Computed values

The (100) facet of Rb4PbP2Se8 [Ibam, No. 72] was studied in r2SCAN+rVV10, where its specific surface energy equals 0.31 J/m^2.